DFT results

With HISS, we obtain for an O vacancy holding two H in amorphous InGaZnO4 (Fermi level at the conduction band minimum, against ½O2 and ½H2) (remark: a learned potential made the glass; not checked against measurements) a SD of E_form over sites (charge state +2) of 0.44 eV.